First-principles data

Calculations on a neutral C interstitial in Pd3AgZn (space group C2/m) (30-atom cell, from the pure elements) with SevenNet-l3i5 (machine-learned potential) yield an E_form of 1.74 eV.